Formula; Case; Method; Remark; Result
V_O centre in the near-interface region of the SiO2/4H-SiC(11-20) system; within a-SiO2, 4.9 Å beyond interface 1, first shell of 2 Si; HSE06 hybrid DFT; one site in one model; "net spin polarization N↑ − N↓ in charge state 0 0.00 Bohr magnetons; smallest Si-Si interatomic distance across the vacant site (charge state 0) 2.46 angstrom"
SiO2 on Si(001); Si dangling bond (backed by three Si, a model of the Pb1 centre) with added Br near the interface, 0.7 Å into the Si from interface 2; HSE06 hybrid DFT; one site in one model; "net spin polarization N↑ − N↓ in charge state 0 0.00 Bohr magnetons; Br–Si bond length, the shortest bond of the Br atom, in charge state 0 2.224 angstrom; intrinsic atomic orbital (IAO) partial charge of Br in charge state 0 -0.18 e"